## HgSnS [P3m1]
DFT-PBEsol results
incompressibility: 26 GPa

## TiGeS₂Se₂ [P-3m1]
r²SCAN+rVV10 results
incompressibility: 39 GPa

## MgLaCu₂P₂ [P-3m1]
DFT (r2SCAN) results
incompressibility: 92 GPa

## SrCuAgSiSSe₃ [P1]
MACE-MPA-0 (machine-learned potential) results
incompressibility: 40 GPa

## MgZr₂O₅ [Cmcm]
SevenNet-0+D3(BJ) (machine-learned potential) results
incompressibility: 141 GPa

## ordered Hf₀.₇₅Ti₀.₂₅C [Cmmm]
hybrid DFT (HSE06) results
incompressibility: 250 GPa

## LaCuO₂ [C2/m]
DFT-PBEsol results
incompressibility: 110 GPa
measured: LaCuO2 (delafossite, rhombohedral, R-3m): bulk modulus = 154 GPa (powder, high-pressure XRD)

## Rb₂LiIrBr₆ [P-3m1]
hybrid DFT (HSE06) results
incompressibility: 10 GPa

## Mg₆ZrO₈ [Fm-3m]
DFT-PBEsol results
incompressibility: 132 GPa

## ScYAlN₃ [P-3m1]
PET-OMAD-S (machine-learned potential) results
incompressibility: 194 GPa

## MgScB4 [Pmmm], 1 + 1 superlattice
PET-MAD-S 1.6 (machine-learned potential) results
incompressibility: 143 GPa

## CuHg2GaSe4 [I-4]
DFT-PBEsol results
incompressibility: 60 GPa

## ordered Hg₀.₂₅Zn₀.₅Cd₀.₂₅S₀.₂₅Se₀.₇₅ [Cm]
SevenNet-0 (machine-learned potential) results
incompressibility: 50 GPa

## Nb2VMo [Fm-3m]
SevenNet-0 (machine-learned potential) results
incompressibility: 203 GPa

## Ti2CoIr2CuGa2 [P-4m2]
DFT-PBEsol results
incompressibility: 209 GPa

## HfZrTiSe₆ [P312]
rVV10 results
incompressibility: 36 GPa

## La₂InCuSi₂ [P-6m2]
PET-OMat-S (machine-learned potential) results
incompressibility: 71 GPa

## ordered Mg₀.₂₅Cd₀.₅Zn₀.₂₅O [R3m]
DFT-PBEsol results
incompressibility: 113 GPa

## PbCdBr₂I₂ [C2/m]
DFT (LDA) results
incompressibility: 18 GPa

## Ga7As4Sb3 [R3m]
MACE-MPA-0 (machine-learned potential) results
incompressibility: 50 GPa

## LiInSb [P-3m1]
DFT-PBEsol results
incompressibility: 35 GPa

## TaAg2 [Cmcm]
DFT-PBEsol results
incompressibility: 162 GPa

## HgCd₅S₃Se₃ [P3m1]
PET-OMat-S+D3(BJ) (machine-learned potential) results
incompressibility: 53 GPa

## Mg₃AuGa₃Ge₂ [P-62m]
MACE-MPA-0 (machine-learned potential) results
incompressibility: 58 GPa

## PbCdSSe [P3m1]
DFT-PBEsol results
incompressibility: 49 GPa

## InPbSb₂ [R-3m]
DFT-PBEsol results
incompressibility: 54 GPa

## ordered Ga₂Se₀.₅S₂.₅ [Cm]
rVV10 results
incompressibility: 41 GPa

## ordered Ta₂Ga₀.₅Al₀.₅C [P-6m2]
DFT-PBEsol results
incompressibility: 207 GPa

## LaAg₄Al₂ [I4/mmm]
DFT-PBEsol results
incompressibility: 99 GPa

## K4H3F [I4/mmm]
PET-MAD-S 1.6 (machine-learned potential) results
incompressibility: 18 GPa

## fluorite calcium fluoride
AFQMC results
incompressibility: 90 GPa
measured: bulk modulus = 88 GPa (cubic, polycrystal, 293 K)

## Ti₃Mo₅ [Fmmm]
DFT-PBEsol results
incompressibility: 212 GPa